Simulation summary

crystal & space group & theory & remark & electron effective mass [m_e] \\
\hline
Al3As2Sb & #119 & mTASK & doubtful & 0.34 \\
Zn2BeSSe2 & #44 & LDA & - & 0.15 \\
K2Sb2SSe3 & #1 & r²SCAN & - & 0.43 \\
KRhTe2 & R-3m & LDA & - & 0.20 \\
YLaCN2O2 & #156 & PBEsol & doubtful & 1.51 \\
ZrMgK2S4 & #10 & PBEsol & - & 0.55 \\
ZnLaMg2P3 & #194 & BEEF-vdW & - & 0.51 \\
Hf2H4Se3S & Cm & r2SCAN+D3(BJ) & doubtful & 0.55 \\